Ir2 Mg3 Rh1 Sn3 (P-62m)
functional: r²SCAN
formation enthalpy: -0.41 eV/atom

Nb2 Ni1 S4 (C2/m)
functional: r²SCAN
formation enthalpy: -1.05 eV/atom